Task: estimate the optB88-vdW//rev-vdW-DF2 result for the reaction HI* → H* + I* on Mo(110) precovered with 10.7 F per nm² (1.12 nm² cell) (remark: the same calculation in rev-vdW-DF2 missed its lab check on clean surfaces' barriers; the layer rearranges into a higher form than its reference, and a lower one may exist; the layer has a lower arrangement that the search missed; the saddle is mainly another motion than the bond's breaking; the top lies below the separated reactants or products).
Answer: reverse barrier referenced to the products adsorbed separately 2.10 eV

Q: What does r2SCAN+rVV10//rev-vdW-DF2 give for CC(O)O* → CO2* + C* on O-precovered Ru(10-15) (14.8 O/nm²) (supercell area of 1.35 nm²) (remark: the same calculation in rev-vdW-DF2 missed its lab check on clean surfaces' barriers; the surface itself rearranges; the layer rearranges into a higher form than its reference, and a lower one may exist; the search may have missed a lower arrangement of the layer)?
A: The reverse barrier referenced to the products adsorbed separately is 2.21 eV.

Task: estimate the r2SCAN+rVV10//rev-vdW-DF2 result for the reaction Al(CH3)3* → Al(CH3)2* + CH3* on Al/Ni-terminated NiAl(110) precovered with 22.4 Ni per nm² (0.94 nm² cell) (remark: the same calculation in rev-vdW-DF2 missed its lab check on clean surfaces' barriers; may include the slab's own magnetism; an adsorbed state may be short-lived; the surface itself rearranges; the program warned about an electronic state; the layer rearranges into a lower form than its reference).
Answer: reverse barrier referenced to the products adsorbed separately 0.34 eV

Q: What does r2SCAN+rVV10//rev-vdW-DF2 give for SiH2I2* → SiH2I* + I* on Cl-precovered, Si-terminated NiSi2(111) (8.7 Cl/nm²) (supercell area of 1.15 nm²) (remark: the same calculation in rev-vdW-DF2 missed its lab check on clean surfaces' barriers; the surface itself rearranges; the layer rearranges into a higher form than its reference, and a lower one may exist; an adsorbed state may be short-lived; the barrier may be too high, as the path starts above the reactants' lowest state)?
A: The reverse barrier referenced to the products adsorbed separately is 1.07 eV.

Q: What does optB88-vdW//rev-vdW-DF2 give for the elementary step SiH2Cl2(ads) → SiHCl2(ads) + H(ads) on Ni-terminated δ-Ni2Si(100) (cell axes b < a < c) at Ni precoverage of 22.9 nm⁻² (supercell area of 1.05 nm²) (remark: the same calculation in rev-vdW-DF2 missed its lab check on clean surfaces' barriers; the saddle is mainly another motion than the bond's breaking)?
A: The reverse barrier referenced to the products adsorbed separately is 1.82 eV and the E_TS relative to the gas-phase reactant is -0.96 eV.

Q: What does RPBE//rev-vdW-DF2 give for N2O* → N2* + O* on Rh(111) precovered with 1.3 hfac nm⁻² (1.57 nm² cell, hfac: hexafluoroacetylacetonate)?
A: The reverse barrier referenced to the products adsorbed separately is 2.76 eV and the E_TS relative to the gas-phase reactant is 0.57 eV.

Task: estimate the optB88-vdW//rev-vdW-DF2 result for Si2H6* → SiH3SiH2* + H*, Ni/Si-terminated NiSi(111), 1.9 Me-amd nm⁻² precoverage (1.54 nm² cell, Me-amd: N,N'-dimethylacetamidinate) (remark: the same calculation in rev-vdW-DF2 missed its lab check on clean surfaces' barriers; the layer rearranges into a higher form than its reference, and a lower one may exist; the search may have missed a lower arrangement of the layer; getting through the layer probably has a higher barrier).
Answer: reverse barrier referenced to the products adsorbed separately 1.51 eV and E_TS relative to the gas-phase reactant -0.16 eV

Task: estimate the r2SCAN+rVV10//rev-vdW-DF2 result for CH3CHCH2* → CH2CHCH2* + H* on Ir(211) already carrying 7.3 × 10¹⁴ CO/cm² (supercell area of 1.09 nm²) (remark: the same calculation in rev-vdW-DF2 missed its lab check on clean surfaces' barriers; the layer rearranges into a higher form than its reference, and a lower one may exist; the layer rearranges into a lower form than its reference; the layer has a lower arrangement that the search missed; the barrier may be too high, as the path starts above the reactants' lowest state).
Answer: reverse barrier referenced to the products adsorbed separately 0.75 eV

Q: What does rev-vdW-DF2 give for Si3H8* → SiH3SiHSiH3* + H* on Co/Si-terminated CoSi(100) with 1.9 Cp/nm² preadsorbed (supercell area of 1.56 nm²) (remark: this method missed its lab check on clean surfaces' barriers)?
A: The reverse barrier referenced to the products adsorbed separately is 0.80 eV and the E_TS relative to the gas-phase reactant is -2.80 eV.

Q: What does optB88-vdW//rev-vdW-DF2 give for the reaction SiH4* + F* → SiH3* + HF* on Si-terminated IrSi(011) (axes b < a < c) precovered with 5.1 F per nm² (supercell area of 1.57 nm²) (remark: the same calculation in rev-vdW-DF2 missed its lab check on clean surfaces' barriers; the barrier may be too high, as the path starts above the reactants' lowest state; DFT didn't follow the whole path)?
A: The reverse barrier referenced to the products adsorbed separately is 2.16 eV.

Q: What does rev-vdW-DF2 give for RuCl2* dissociation to RuCl* + Cl* on the Ru/Si termination of CsCl-type RuSi(110), Si-precovered at 14.4 nm⁻² (supercell area of 0.97 nm²) (remark: this method missed its lab check on clean surfaces' barriers; an adsorbed state may be short-lived; the surface itself rearranges; the saddle has no imaginary mode on a rigid slab; a lower path, on which other bonds change too, may exist)?
A: The reverse barrier referenced to the products adsorbed separately is 1.11 eV.

Q: What does r2SCAN+rVV10//rev-vdW-DF2 give for Rh(CH2CHCH2)(CO)* ⟶ Rh(CO)* + CH2CHCH2* on Al/Rh-terminated RhAl(110) with an AlCl areal density of 4.9 per nm² (supercell area of 1.01 nm²) (remark: the same calculation in rev-vdW-DF2 missed its lab check on clean surfaces' barriers)?
A: The reverse barrier referenced to the products adsorbed separately is 1.10 eV and the transition-state destabilisation relative to the clean surface, both energies referenced to the gas (positive = less stable) is -0.69 eV.